{"formula": "Suzuki-type Li₆MgBr₈", "sg": "Fm3̄m", "xc": "r²SCAN + spin-orbit coupling", "SOC-induced valence-band spin splitting [meV]": 0.00, "valence-band spin-splitting coefficient α [eV Å]": 0.00, "spin-orbit-induced spin splitting in the conduction band [meV]": 0.00, "conduction-band spin-splitting coefficient α [eV Å]": 0.00}
{"formula": "β-KBiP₂Se₆", "xc": "r²SCAN + spin-orbit coupling", "SOC-induced valence-band spin splitting [meV]": 36, "valence-band spin-splitting coefficient α [eV Å]": 0.23, "spin-orbit-induced spin splitting in the conduction band [meV]": 150}
{"formula": "CsNa₂As", "sg": "Pmmn", "xc": "r²SCAN + spin-orbit coupling", "SOC-induced valence-band spin splitting [meV]": 0.00, "valence-band spin-splitting coefficient α [eV Å]": 0.00, "spin-orbit-induced spin splitting in the conduction band [meV]": 0.00, "conduction-band spin-splitting coefficient α [eV Å]": 0.00}
{"formula": "SnGeO₃", "sg": "R3̄", "xc": "r²SCAN + spin-orbit coupling", "SOC-induced valence-band spin splitting [meV]": 0.00, "valence-band spin-splitting coefficient α [eV Å]": 0.00, "spin-orbit-induced spin splitting in the conduction band [meV]": 0.00, "conduction-band spin-splitting coefficient α [eV Å]": 0.00}
{"formula": "Sr8N4S", "sg": "F-43m", "xc": "r²SCAN + spin-orbit coupling", "SOC-induced valence-band spin splitting [meV]": 0.00, "spin-orbit-induced spin splitting in the conduction band [meV]": 0.00}
{"formula": "C₁₀H₁₇NO", "sg": "P1̄", "xc": "r²SCAN + spin-orbit coupling", "SOC-induced valence-band spin splitting [meV]": 0.00, "valence-band spin-splitting coefficient α [eV Å]": 0.00, "spin-orbit-induced spin splitting in the conduction band [meV]": 0.00, "conduction-band spin-splitting coefficient α [eV Å]": 0.00}
{"formula": "LiCa₂IO₆", "sg": "P2₁/c", "xc": "r²SCAN + spin-orbit coupling", "SOC-induced valence-band spin splitting [meV]": 0.00, "valence-band spin-splitting coefficient α [eV Å]": 0.00, "spin-orbit-induced spin splitting in the conduction band [meV]": 0.00, "conduction-band spin-splitting coefficient α [eV Å]": 0.00}
{"formula": "ordered RbCaSb₀.₅P₀.₅", "sg": "P4mm", "xc": "r²SCAN + spin-orbit coupling", "SOC-induced valence-band spin splitting [meV]": 0.00, "spin-orbit-induced spin splitting in the conduction band [meV]": 0.00}